First-principles data

With BEEF-vdW, we obtain for Ge2Ni2Sc [#139] (remark: doubtful: it includes the strain energy of another functional's geometry) an E_form of -0.53 eV per atom.
Calculations on B2Al3N5 [Imm2] with PET-OMat-S (machine-learned potential) yield a θD from elastic constants of 1103 K.
Calculations on MnGeCl4 [C2/m] with rVV10 yield a volume of 24.4 Å³/atom.
Calculations on Cu substituting for Ni in Y3Pt2Ni [P4/mmm] (25% Cu) with r2SCAN+rVV10 (remark: doubtful: the k-mesh, or the interpolation on it, may be too coarse) yield a D(E) averaged from about 0.4 eV below to about 0.4 eV above EF of 0.587 states/eV per atom.
With HSE06, we obtain for substitutional manganese on the silver site (MnAg) in silver indium selenide (AgInSe2) [#166] (25% Mn-doped) (remark: doubtful: the moment doesn't fit the electron count, so bands are partly filled on this k-mesh) a theoretical HOMO-LUMO gap of 0.000 eV, a total spin moment ms of the cell of 5 μB and a largest atomic spin magnetic moment of 4.689 μB.
With PBEsol, we obtain for substitutional germanium on the antimony site (GeSb) (site 1 of 3) in Al2In2PSb3 [#6] (1/12 substitution) (remark: doubtful) a substitution energy E_sub of 0.34 eV.
With PET-OMat-S (machine-learned potential), we obtain for the (001) surface of B3Nb2 [#63] (film 9.3 angstroms in thickness) a surface energy of 3.07 J/m2.
With r2SCAN, we obtain for C4V3Zr [#166] a D(E) averaged from about 0.4 eV below to about 0.4 eV above EF of 0.465 states/eV per atom.
Calculations on a (0001) slab of AgIn2Ni2 (approximately 10 Å thick, indexed in the ordered unit cell, with Pd on the outermost In sites) with HSE06 yield a D(E) averaged from about 0.2 eV below to about 0.2 eV above EF of 0.317 states/eV per atom.
With HSE06, we obtain for substitutional arsenic on the selenium site (AsSe) (site 4 of 6) in a sheet of PdSe6WZr (1/18 substitution) a D(E) averaged from about 0.4 eV below to about 0.4 eV above EF of 0.196 states/eV per atom.
Calculations on a neutral niobium antisite on the platinum site (NbPt) in GeNb6Pt [#200] (32-site supercell, all Δμ = 0 relative to the elemental phases) with HSE06 (remark: doubtful: it includes the strain energy of another functional's geometry) yield an energy of formation of 0.99 eV.
Calculations on the (010) surface of USi [Pnma] (5.2 Å film) with PBEsol yield a surface energy of 1.48 J/m2.
Calculations on the (10-10) surface of C14 Cr2Nb (film 12.6 angstroms in thickness) with MS0 yield a workfunction of 4.04 eV.
Calculations on IrNi5Zn4 [#123] with PET-OMat-S (machine-learned potential) yield a softest optical mode frequency at q = 0 (negative if unstable) of 56.57 cm^-1.
Calculations on zinc cyanamide (ZnCN2) [#122] with mBJ (remark: doubtful) yield a mh* (harmonic average over directions) of 1.931 m₀.
Calculations on the (110) surface of TaNbSi [Fmmm] (8.8 Å film) with HSE06 (remark: doubtful: it includes the strain energy of another functional's geometry) yield a surface energy of 2.65 J/m2.
With LDA, we obtain for As substituting for S (4-fold site) in Sc2MnS4 [C2/m] (1 in 16) a total spin moment ms of the cell of 0.910 μB and a largest atomic spin magnetic moment of 4.522 μB.
Calculations on a neutral oxygen interstitial (O(i)) in Pd3Se8 [#148] (44-site supercell, all Δμ = 0 relative to the elemental phases) with PBEsol yield an energy of formation of 0.32 eV.
Calculations on Zn substituting for Ru (site 2 of 2) in 9R-BaRuO3 [R-3m] (1 in 6) with optPBE-vdW yield a D(E) averaged from about 0.4 eV below to about 0.4 eV above EF of 0.612 states/eV per atom.
Calculations on a (100) slab of Pd2Si2Y (approximately 8 Å thick) with v2-sregTM (remark: doubtful) yield a D(E) averaged from about 0.2 eV below to about 0.2 eV above EF of 0.578 states/eV per atom.
Calculations on substitutional bismuth on the rhenium site (BiRe) in a sheet of ReSe4Zr (1/6 substitution) with r2SCAN yield a workfunction of 5.50 eV.
With LDA, we obtain for rhombohedral molybdenum disulfide a theoretical maximum gap around the Fermi energy of 0.894 eV and a theoretical HOMO-LUMO gap of 0.894 eV.
Calculations on substitutional iron on the nickel site (FeNi) in double perovskite La2NiO6Ru (1/4 substitution) with r2SCAN yield a substitution energy E_sub of -0.77 eV.
Calculations on Cd substituting for Cu (site 1 of 2) in Ti2IrNiCu2Al2 [P-4m2] (1 in 8) with PET-OMAD-S (machine-learned potential) yield a substitution energy E_sub of 1.17 eV.